crystal	case	method	remark	core-level Ga 2p binding-energy shift (relative to its element's mean in the defect-free film) [eV]
amorphous InGaZnO_x (In/Ga/Zn molar ratio 2/1/3)	Ga atom (neighbours O at 1.84, 1.87 and 1.88 Å; H at 1.55 Å; nearest metal Zn at 3.04 Å; 1.55 Å from the defect) at interstitial H (charge -1; as H on metal; nearest metals Ga at 1.6 Å, Zn at 1.9 Å, Zn at 3.1 Å, In at 3.2 Å and In at 3.3 Å)	HSE06 ΔSCF on r2SCAN geometries	not checked against measurements; a learned potential made the glass; usually not the lowest form at this charge; includes a lasting rearrangement of the glass; without the cell's charged background, about 0.2 eV higher per unit of positive charge	-0.26